Compound; Space group; Case; Functional; Remark; Surface energy γ [J/m2]
(11-20) BaNiCu2 surface; R-3m; 6.2 Å slab; BLYP; doubtful: it includes the strain energy of another functional's geometry; 0.83
(110) RuIr3 surface; P4/mmm; 3.8 Å slab; r²SCAN+SOC; -; 3.13
(001) Zr3CoGe2 surface; Pnma; 10.4 Å slab; DFT (LDA); doubtful: it includes the strain energy of another functional's geometry; 1.95
(100) Y5SbBi4 surface; Immm; 4.4 Å slab; DFT-HSE06; doubtful: it includes the strain energy of another functional's geometry; 0.85
(110) Ti5Mo surface; P-1; 10.5 Å slab; PET-MAD-S 1.6 (machine-learned potential); -; 2.44
Heusler HfNi2Al; Fm-3m; (110) surface, 6.4 Å film; CHGNet 0.3.0 (machine-learned potential); -; 1.16
(001) ordered Mg0.2Cd0.8O surface; I4/m; 4.6 Å slab; r²SCAN+D3(BJ); doubtful: it includes the strain energy of another functional's geometry; 0.99
(10-11) Ca4S3 surface; R-3m; 6.8 Å slab; DFT-r2SCAN; -; 1.05
(010) W4Mo2C3 surface; Cm; 18.0 Å slab; BEEF-vdW; doubtful: it includes the strain energy of another functional's geometry; 3.19
(11-20) CaSnTeO6 surface; P312; 5.3 Å slab; r²SCAN+D3(BJ)-ATM; doubtful: it includes the strain energy of another functional's geometry; 1.52
AgCuAl; P21/m; (010) surface, 11.0 Å film; EAM (force field); -; 1.13
(001) Y2Ge3 surface; Immm; 12.5 Å slab; DFT-HSE06; doubtful: it includes the strain energy of another functional's geometry; 1.83
(100) ScPd2In7 surface; I4/mmm; 6.8 Å slab; DFT-PBEsol; -; 0.92
(110) CsBeCl3 surface; C2/m; 20.9 Å slab; DFT-r2SCAN; -; 0.13
InGa4PAs4; R3m; (11-20) surface, 4.0 Å film; DFT-PBEsol; -; 0.52
CaNiGe; P4/nmm; (100) surface, 6.2 Å film; HISS; doubtful: it includes the strain energy of another functional's geometry; 0.88
(010) ScGa2N3 surface; Cmc21; 8.6 Å slab; DFT-r2SCAN; -; 1.71
(010) Mo2Si3C5 surface; Imm2; 7.6 Å slab; HSE12s; doubtful: it includes the strain energy of another functional's geometry; 1.40
(100) Hf2PtGa2 surface; C2/m; 9.0 Å slab; DFT-r2SCAN; -; 1.96
(010) VPd5 surface; Cmmm; 5.7 Å slab; PET-OMat-S (machine-learned potential); -; 1.40
(11-20) Mo4C3 surface; R3m; 7.5 Å slab; DFT (LDA); doubtful: it includes the strain energy of another functional's geometry; 3.19
(10-10) Ag2Cr2TiSe6 surface; P-31m; 10.8 Å slab; DFT-r2SCAN; doubtful: it includes the strain energy of another functional's geometry; 0.57
(110) TaW surface; Fd-3m; 4.5 Å slab; r²SCAN+SOC; -; 2.99
(110) Rh2NiAl3 surface; P4/mmm; 4.2 Å slab; DFT-PBEsol; -; 2.06
(110) CoNi2Sn4 surface; C2/m; 11.3 Å slab; DFT-HSE06; doubtful: it includes the strain energy of another functional's geometry; 1.28
(100) In3B2PAs4 surface; Imm2; 7.6 Å slab; mBEEF; doubtful: it includes the strain energy of another functional's geometry; 0.34
Sc6ZnAl5; Cmmm; (010) surface, 21.2 Å film; r²SCAN+D3(BJ); -; 1.64
(110) ordered CoGa0.2Al0.8 surface; P4/mmm; 6.0 Å slab; DFT-HSE06; doubtful: it includes the strain energy of another functional's geometry; 2.40
(110) Co8Si surface; I4/mmm; 5.2 Å slab; DFT-PBEsol; -; 3.14
(110) Ti3Fe2Pd surface; P4/mmm; 4.1 Å slab; MACE-MPA-0 (machine-learned potential); -; 1.98
(110) MgHfIr2 surface; Fm-3m; 11.2 Å slab; DFT-PBEsol; -; 2.30
(001) Hf2Pt3 surface; I4/mmm; 14.6 Å slab; DFT-HSE06; doubtful: it includes the strain energy of another functional's geometry; 2.32